crystal, symmetry, system, method, ΔE vs. the undeformed cell [meV per atom], average in-plane stress (σxx + σyy)/2 (tensile > 0) [GPa]
Ca1 Ge4 O9, C2, ε_biax = +1% in the (010) plane, DFT-LDA, 1.669, 2.265